## CoCu₃ in Pm3̄m, spin arrangement: tetrahedral
PBEsol results
maximum site-projected spin moment: 1.307 μ_B
ΔE with respect to the parallel-spin start: 38.95 meV per Co atom
average DOS within approximately ±0.4 eV of the Fermi level: 1.235 states/eV per atom